Simulation summary

r2SCAN ΔSCF on r2SCAN+rVV10 geometries gives a surface Ti atom (bonded to 5 O, and to Br of the adsorbate; 0.8 Å below the adsorbate-free surface's top heavy atom) beside intact adsorbed HBr on bare anatase TiO2(101) (coverage 0.86 per nm²) (remark: its lab check passed, but had no case like this; at best metastable, as a reacted form is lower; less sure for a transition metal in a compound) an EB(Ti 2p3/2) − EB(substrate Ti 2p3/2) of -0.07 eV, a Ti 2p3/2 core-level shift excluding final-state screening, relative to the same line of the substrate of -0.29 eV and a final-state (screening) contribution to the Ti 2p3/2 binding energy shift from the substrate line of 0.22 eV.